First-principles data

Q: What does ωB97M-V/SMD//B3LYP-D4 give for the aqueous oxidation of the Ge-H bond of GeH3-H by H2SO5 (3 further explicit waters, etchant at 1 mol/L, its parts already together, one-step oxidation) (remark: this method missed its lab check; probably too high, as this functional overestimates saddles with a long O-O bond)?
A: The G$_{TS}$ − G$_{reactants}$ (separated reactants) for forming Ge-O and H-O, breaking Ge-H and O-O and transferring H, at 25 °C is 132.0 kJ mol⁻¹.

Q: What does ωB97M-V/SMD//B3LYP-D4 give for neutral hydrolysis of the Zr–N bond of Zr(OH)$_{3}$-NHZr(OH)$_{3}$ (a model cluster for the oxidized zirconium nitride surface) in water (3 further explicit waters, in pure water, hydrolysis) (remark: this method missed its lab check; no saddle was found, so a constrained structure stands in for it; includes the metal's uptake of water; the metal may hold too few waters; forms with a further bridge, which can be much lower, were left out)?
A: The ΔG(separated reactants → TS) at 25 °C for Zr–N rupture is -98.2 kJ mol⁻¹.